First-principles data

compound, symmetry, case, functional, remark, theoretical E_gap [eV]
cubic CuMn4S8(001), #216, 4.6 Å film, r²SCAN, not the ground state, 0.0
hexagonal Au2Nb(11-20), #191, 6.9 Å film, GGA-PBEsol, -, 0.0